Simulation summary

At the r2SCAN-D4//ωB97X-D3(BJ) level, the prereaction complex for the ligand exchange Pt(CH2CHCH2)2(g) + Zn(C2H5)2(g) → Pt(CH2CHCH2)(C2H5)(g) + Zn(CH2CHCH2)(C2H5)(g) (spin singlet) (remark: not checked against measurements) shows a 298 K enthalpy referenced to the isolated reactants of -39.5 kJ mol⁻¹. At the PBE0-D3(BJ)//ωB97X-D3(BJ) level, the prereaction complex for the ligand exchange IrF6(g) + TiCl4(g) → IrClF5(g) + TiCl3F(g) (quartet electronic state) (remark: not checked against measurements; strong spin-orbit coupling is left out) shows a 298 K enthalpy referenced to the isolated reactants of -10.5 kJ mol⁻¹.